Computed values

LAK on r²SCAN geometries run on amorphous InGaZnO4 of low density (5.53 g/cm³), O atom (bonded to 3 Ga; 2.98 Å from the defect) at an O vacancy (charge 0; the missing O was bonded to 1 In, 1 Ga and 2 Zn; nearest metals Ga at 1.6 Å, Zn at 1.8 Å, In at 2.2 Å, Zn at 2.6 Å and Ga at 3.5 Å) (remark: such values missed their lab check; a learned potential made the glass) finished: ¹⁷O QCC (C_Q) = 4.89 MHz